First-principles data

Formula	Space group	Case	Functional	Result
monoclinic BiScO3	-	negative charge carriers (e⁻)	r²SCAN + spin-orbit coupling	Seebeck coefficient S at T = 300 K and doping concentration 1e+18 cm⁻³ -438 uV/K; Seebeck coefficient S at T = 300 K and doping concentration 1e+19 cm⁻³ -245 uV/K; Seebeck coefficient S at T = 300 K and doping concentration 1e+20 cm⁻³ -88 uV/K; Seebeck coefficient S at T = 300 K and doping concentration 1e+21 cm⁻³ -34 uV/K
HfTi2Ni4Sb4	I-42m	at 600 K	r²SCAN	wavenumber below which modes carry 50% of the heat in a polycrystal with 100 nm grains 64 cm-1; wavenumber below which modes carry 90% of the heat in a polycrystal with 100 nm grains 140 cm-1
ZrSnO4	I-4m2	-	r²SCAN	αe 1.50; electron-polaron binding energy Eb 125 meV; effective mass of the electron polaron 0.66 mₑ; hole Fröhlich parameter αh 3.92; polaron binding energy Ep (holes) 341 meV; hole effective mass including the polaron correction 8.5 mₑ
K2Pb(OH)6	R-3	-	r²SCAN	average on-site IFC (K) 39 N/m; average on-site IFC (Pb) 371 N/m; average on-site IFC (O) 330 N/m; average on-site IFC (H) 253 N/m